Calculated properties

Task: estimate the PET-OMat-S (machine-learned potential) result for the lithium manganese cobalt oxide Li₄MnCo₃O₈ [#166].
Answer: relative energy vs. the P2/m polymorph 6.67 meV/atom

Task: estimate the PET-OMAD-S (machine-learned potential) result for ZrTiN2 [P4/mmm].
Answer: relative energy vs. the P2/m polymorph 24.55 meV/atom

Task: estimate the PET-OMat-S (machine-learned potential) result for intermetallic NbMo [#65].
Answer: relative energy vs. the P2/m polymorph -5.41 meV/atom

Q: What does WC give for intermetallic Co₃Ni [#187] (remark: doubtful: it includes the strain energy of another functional's geometry)?
A: The relative energy vs. the P2/m polymorph is 5.91 meV/atom.